* orthorhombic germanium disulphide (Fdd2): PBE0 (remark: it relaxed far from the starting structure) formation energy per atom -0.4 eV/atom; vs experiment: GeS2 (phase not stated): formation enthalpy -0.4332 eV/atom (298 K)